First-principles data

compound	symmetry	theory	atomic volume [Å³/atom]
Tl2AgGa3Al4S12	P21, #4	r2SCAN	23.5
NaGaSe2	I4/mcm, #140	r2SCAN+rVV10	22.6